Calculated properties

Calculations on the aqueous oxidation of the Si-Ge bond of Si(OH)2-Ge on an edge of a ten-atom cage cut from silicon and capped with H, as on a (100) face, with Si elsewhere (a cluster model of SiGe) by peracetic acid (3 further explicit waters, etchant at 1 mol/L, multistep oxidation) with ωB97M-V/C-PCM//B3LYP-D4 (remark: this method missed its lab check; ωB97M-V's barriers for Ge and SiGe are far above those from measured etch rates) yield an effective activation Gibbs energy at 25 °C (maximum rise above the lowest preceding minimum, reactants included) of 80.7 kJ mol⁻¹ and a log10 of the reaction rate per bond in 1/s from the Eyring equation at 25 °C with 1 M etchant of -1.3. Calculations on a Ga atom (with a share of the trapped electrons; neighbours O at 1.89, 1.92 and 2.08 Å; nearest metal Ga at 2.54 Å; 1.28 Å from the defect) at an O vacancy with one H 2.9 Å away (charge -1; as H on metal; the missing O was bonded to 3 Ga; the metals nearest to the vacant site are Ga at 1.3 Å, Ga at 1.6 Å, Ga at 2.6 Å, Ga at 3.5 Å and Ga at 3.5 Å) in amorphous form of Ga2O3 with r2SCAN ΔSCF (remark: not checked against measurements; a learned potential made the glass; metals trap two of the electrons; without the cell's charged background, about 0.2 eV higher per unit of positive charge) yield a Ga 2p core-level shift (CLS) from the mean Ga binding energy in the pristine film of -0.40 eV. With DFT-PBEsol, we obtain for NiAl3 [Pnma] (cementite-type structure, axes c < a < b, in tension along [010], other stresses relaxed) (remark: past the first instability in r2SCAN) a tensile stress (true) at 12.5% extension of 13.7 GPa, a tensile stress (true) at 13.8% extension of 13.9 GPa, a tensile stress (true) at 14.4% extension of 13.6 GPa and a tensile stress (true) at 15% extension of 12.8 GPa. Calculations on the band of the Al-Si stretch of Si bonded to Al and three C (mixed with the motion of the slab's own bonds; 2 modes per cell) at the reacting site before the step SiMe3* → SiMe2* + Me* (earlier: SiMe3(NMe2) dissociates at its bond to NMe2) on pristine Al(111) slab (1.1 nm² surface cell) with r2SCAN+rVV10 (remark: not checked against measurements) yield an out-of-plane IR intensity per cell of 1.4 km/mol. With PBEsol on HSE06 geometries, we obtain for Be on C's site next to Mg on C's site in C [Fd-3m] (charge +1, spin 1/2, about Cs symmetry, nucleus: C with 3 C at 1.47 to 1.51 Å and 1 Mg at 2.06 Å, 2.84 Å from the atom with the most spin) a ¹³C Fermi contact term a of 4.60 MHz, a dipolar part of the ¹³C hyperfine interaction, (A∥ − A_iso)/2 of -0.51 MHz and a Voronoi spin population of the atom of -0.002 electrons. Calculations on a Mn-for-Ti substitution in macedonite (PbTiO3) with DFT-HSE06 (remark: this method missed its lab check on levels) yield a zero-phonon line (ZPL) for electron capture at q = -1 of 1.63 eV, a relaxation energy for electron capture in charge state -1 of 1.34 eV, a ⟨ħω⟩ (e⁻ capture, initial q = -1) of 70 meV, a lower bound on the electron–phonon coupling strength (Huang–Rhys S) for electron capture at defect charge -1 of 19.3 and a classical electron capture barrier for charge state -1 of 0.02 eV. With HSE06 ΔSCF on r2SCAN geometries, we obtain for a Ga atom (neighbours O at 1.81, 1.82 and 1.84 Å; H at 1.59 Å; nearest metal Ga at 3.04 Å; 1.59 Å from the defect) at an O vacancy holding two H (charge 0; as two H on metals; the missing O was bonded to 3 Ga; nearest metals Ga at 1.7 Å, Ga at 1.9 Å, Ga at 2.0 Å, Ga at 3.2 Å and Zn at 3.2 Å) in amorphous Ga-Zn oxide (Ga:Zn = 5:1) (remark: not checked against measurements; a learned potential made the glass; includes a lasting rearrangement of the glass) a Ga 2p core-level shift (CLS) from the mean Ga binding energy in the pristine film of 0.19 eV. Calculations on the etch step (*N)2(*NH)SiH + HF(g) + HF(g) → (*N)(*NH)SiHF + *NH + HF(g) (HF breaking the Si-N back bond (to *N), with a second HF as the proton's relay) on β-Si3N4(0001) with 6.0 Si-H and 6.0 NH per nm² (1.50 nm² cell) with HSE06-D3(BJ)//r2SCAN+rVV10 (remark: not checked against measurements) yield an E(slab with both reactants co-adsorbed) − E(slab) − ΣE(isolated molecules) of -0.95 eV, a ΔE (separated reactants → separated products) of 0.06 eV, an energy of the separated products relative to the separated reactants for the best site found of -0.34 eV and a reaction energy from separated reactants to adsorbed products of -0.30 eV.